## (0001)-oriented α-quartz (SiO2) with surface fluorine at an areal density of 9.7 atoms/nm², etch step (*O)SiF3 + *Si-F → *O-*Si + SiF4(g) (SiF4 leaving, with a neighbour's F; once the site has reacted with 1 HF), 1.44 nm² surface cell
HSE06-D3(BJ)//r²SCAN+rVV10 results
remark: not checked against measurements; the atom is taken from another neighbour than the equation's
reaction energy (to the separated products, at the best site found): 2.09 eV

## Langmuir–Hinshelwood step cyclo[CCCH2CHCCHCHCH](a) + O(a) → cyclo[CCCHCHCCHCHCH](a) + OH(a) over Rh(100)
r²SCAN+rVV10//rev-vdW-DF2 results
remark: not checked against measurements
reaction energy for separately adsorbed reactants and products: 0.01 eV

## the reaction Ti(CH3CH(CH3)O)* → Ti(CH3CH(CH2)O)* + H* on Si/Ti-terminated Ti5Si3(0001)
optB88-vdW//rev-vdW-DF2 results
remark: this method puts whole depositions too far uphill; the program warned about an electronic state
reaction energy for separately adsorbed reactants and products: -1.46 eV

## reaction Ti(N(CH3)2)3(Cp)* → Ti(N(CH3)2)3* + (Cp)* on Si/Ti-terminated C54-TiSi2(131) (axes a < b < c)
RPBE//rev-vdW-DF2 results
remark: this method puts whole depositions too far uphill; an adsorbate's ring lies on the surface, and has nearly left its metal
reaction energy for separately adsorbed reactants and products: -2.58 eV

## InAs(111)B-2×2 free of foreign adsorbates, reaction SiH4(g) → SiH3* + H* (dissociative adsorption) at two atoms of one trimer (bare As and bare As), 1.92 nm² surface cell
ωB97M-V//r²SCAN+rVV10 results
remark: not checked against measurements; other bonds change too
product energy referenced to the separated reactants: 0.91 eV

## loss of one H atom from adsorbed CH3OH to the surface, forming CH3O* and H*, on Al-terminated NiAl(100)
RPBE//rev-vdW-DF2 results
remark: not checked against measurements
reaction energy for separately adsorbed reactants and products: -1.35 eV

## the reaction NH3* → NH2* + H* on Ru(0001) precovered with 1.9 Me-amd per nm², 1.59 nm² cell, Me-amd: N,N'-dimethylacetamidinate
rev-vdW-DF2 results
remark: not checked against measurements
reaction energy for separately adsorbed reactants and products: -0.11 eV

## the reaction Al(hfac)Cl2* → AlCl2* + hfac* on Al/Cu-terminated η2-CuAl(001) (axes b < c < a), hfac: hexafluoroacetylacetonate
optB88-vdW//rev-vdW-DF2 results
remark: this method puts whole depositions too far uphill
reaction energy for separately adsorbed reactants and products: 0.75 eV

## reaction HI* → H* + I* on Ir(111) precovered with 1.9 (Cp) per nm², surface cell area 1.61 nm²
rev-vdW-DF2 results
remark: not checked against measurements; the layer rearranges into a lower form than its reference; the layer has a lower arrangement that the search missed
reaction energy for separately adsorbed reactants and products: -1.85 eV

## Ti(CH3)Cl3* + AlCl3* -> Ti(CH3)Cl2* + AlCl4* on Al-terminated Al3Ti (110)
optB88-vdW//rev-vdW-DF2 results
remark: this method puts whole depositions too far uphill
reaction energy for separately adsorbed reactants and products: 0.73 eV

## reaction H2* → 2 H* on Al-terminated RuAl(100) precovered with 3.7 N(CH3)2 per nm², surface cell area 1.07 nm²
optB88-vdW//rev-vdW-DF2 results
remark: not checked against measurements; the layer rearranges into a lower form than its reference; the layer has a lower arrangement that the search missed
reaction energy for separately adsorbed reactants and products: -0.28 eV

## (CH3)2NNH2* dissociation to CH3N(CH2)NH2* + H* at the (111) surface of nickel
RPBE//rev-vdW-DF2 results
remark: not checked against measurements
reaction energy for separately adsorbed reactants and products: 0.12 eV